Computed values

Calculations on the ionizing collision of an electron with a free SiH2ClBr molecule producing SiHClBr + H⁺ + 2e with CCSD(T)//ωB97X-D3(BJ) (remark: not checked against measurements) yield a thermochemical threshold Eth(0 K) of 17.47 eV.
Calculations on the ionizing collision of an electron with a free WF2Cl3 molecule producing WF2Cl2 + Cl⁺ + 2e with ωB97M-V//ωB97X-D3(BJ) (remark: not checked against measurements) yield a thermochemical threshold Eth(0 K) of 16.26 eV.